Simulation summary

Compound, Symmetry, Theory, Result
LaGa2Al4, No. 65, HSE06, theoretical VBM–CBM gap 0.00 eV
MnMo3Co4, No. 139, PBEsol+DMFT, highest long-lived on-site d-electron moment in the paramagnetic (PM) phase 1.029 μ_B; largest instantaneous d-electron local moment 2.277 μ_B; ratio of the quasiparticle effective mass to the band mass 1.738